DFT results

ordered Hf₀.₅Ti₀.₅NbN₂ (space group Pmm2, #25) was studied in GGA-PBE, where its formation energy equals -1.49 eV/atom.
Within r2SCAN meta-GGA, ordered CuGa₀.₅Al₀.₅O₂ (space group P3̄m1, #164) is found to have a formation energy of -1.89 eV/atom.
Within DFT-LDA, a sheet of Mo3WS4Se4 is found to have a formation energy of -0.84 eV/atom.
Within r2SCAN meta-GGA, PbZrTa2Se8 (space group Cm) (remark: doubtful: it includes the strain energy of another functional's geometry) is found to have a formation energy of -0.78 eV/atom.
Within SevenNet-l3i5 (machine-learned potential), CoPtNi₂ (space group Pmmm, #47) is found to have a formation energy of -0.02 eV/atom.
Within LAK, NiPd₅Ge₂Si (space group Pm, #6) (remark: doubtful: it includes the strain energy of another functional's geometry) is found to have a formation energy of -0.39 eV/atom.
Within DFT-LDA, Pb2HfSnO6 (space group P4/mmm) is found to have a formation energy of -2.31 eV/atom.
BiTaPI (space group P3m1, #156) was studied in PBE+D3(BJ), where its formation energy equals 0.09 eV/atom.
Ag3Cu3AlSn (space group Pm) was studied in r2SCAN+D3(BJ) (remark: doubtful: it includes the strain energy of another functional's geometry), where its formation energy equals 0.04 eV/atom.
cubic Bi₂Sn₂O₇ was studied in r2SCAN+D3(BJ)-ATM, where its formation energy equals -1.65 eV/atom.
Lu4Se3S (space group Pm-3m) was studied in PW91, where its formation energy equals -1.60 eV/atom.
Within GGA-PBEsol, ordered YScAl₀.₅In₀.₅N₃ (space group P2/m, #10) is found to have a formation energy of -1.37 eV/atom.